DFT results

Mg2Rh2Al in P4/mbm
functional: GGA-PBEsol
incompressibility: 114 GPa

ilmenite-type ZnSnO3 in R-3, (0001) surface, 14.0 Å film
functional: r²SCAN
E_surf: 0.56 J/m²